With PET-OMat-S (machine-learned potential), we obtain for CdHgZnSe3 (P3m1) a volume of 28 Å^3/atom.